Computed values

We ran PBEsol on Hf4AgZnAl2Ga4 [P-1] and found that its average distance d_avg from Ga to the 6 nearest atoms is 2.615 angstrom.

When Sc2AlGa3N6 [C2/m] is calculated with LDA, the average distance d_avg from Ga to the 6 nearest atoms is 2.118 angstrom.

We ran PBEsol on InGaAl2O6 [Cm] and found that its average distance d_avg from Ga to the 6 nearest atoms is 2.032 angstrom and its average distance d_avg from In to the 6 nearest atoms is 2.149 angstrom.

When Rb2K2AlGa3H16 [Fmmm] is calculated with PBEsol, the average distance d_avg from Ga to the 6 nearest atoms is 1.797 angstrom.

We ran PBE on Sc3InGa2N6 [C2/m] and found that its average distance d_avg from Ga to the 6 nearest atoms is 2.213 angstrom and its average distance d_avg from In to the 6 nearest atoms is 2.300 angstrom.

We ran PBEsol on Sc2AlGaSiO8 [Cm] and found that its average distance d_avg from Ga to the 6 nearest atoms is 2.000 angstrom and its average distance d_avg from Al to the 6 nearest atoms is 1.944 angstrom.